With r2SCAN, we obtain for an O atom (bonded to 1 In, 1 Ga and 1 Zn; 3.09 Å from the defect) at an O vacancy (charge 0; the missing O was bonded to 2 In and 1 Ga; nearest metals Ga at 1.5 Å, In at 1.7 Å, In at 2.2 Å, Ga at 3.3 Å and Ga at 3.5 Å) in amorphous In-Ga-Zn-O (In:Ga:Zn = 1:1:2) (remark: not checked against measurements; a learned potential made the glass; with the core hole its sign may differ) an O 1s binding energy shift in the initial-state approximation, relative to the O mean in the pristine film of -0.33 eV and an initial-state O 1s core-level binding energy shift relative to the same atom in the defect-free structure of -0.11 eV.